DFT results

sandwich of m-phase HfO2(010) between tungsten (110) slabs (oxygen content raised by 5.6 atoms per nm²), model's 5 W atoms bonded to nine W and two O in the electrode in a stack by PBEsol on r²SCAN geometries (remark: atoms' shifts narrowly missed their lab check; one small model of the interface) -> mean ΔE_B(W 4f) (initial state, relative to the electrode-interior mean) 0.35 eV, lowest W 4f binding energy shift in the initial-state approximation, relative to the average binding energy in the electrode interior 0.28 eV, highest tungsten 4f core-level binding-energy shift (initial state) from the average over the interior of the electrode 0.46 eV
orthorhombic Hf0.5Zr0.5O2 MIM structure with W(001) electrodes, model's 9 W atoms bonded to eight W and one O in the electrode in a stack by PBEsol on r²SCAN geometries (remark: atoms' shifts narrowly missed their lab check; one small model of the interface) -> mean ΔE_B(W 4f) (initial state, relative to the electrode-interior mean) 0.25 eV, lowest W 4f binding energy shift in the initial-state approximation, relative to the average binding energy in the electrode interior -0.09 eV, highest tungsten 4f core-level binding-energy shift (initial state) from the average over the interior of the electrode 0.46 eV